Calculations on the etch step *RuO3 + *F → RuO3F(g) (the Ru is an adatom, and takes F from the terrace) on Ru(101̄0) with 4.4 F/nm² on the terrace (0.92 nm² supercell) with rev-vdW-DF2//r²SCAN+rVV10 (remark: not checked against measurements; its electronic state is in doubt; r2SCAN+rVV10's magnetism here may be an artefact) yield a reaction energy with the adsorbed products as the final state of -0.23 eV. With RPBE//rev-vdW-DF2, we obtain for c-[CCCH₂CH₂CHCHCH₂CH₂]* + O* → c-[CCCH₂CH₂CCHCH₂CH₂]* + OH* on Ir(100) (remark: not checked against measurements) a reaction energy E_rxn, non-interacting separate adsorbates of -0.52 eV.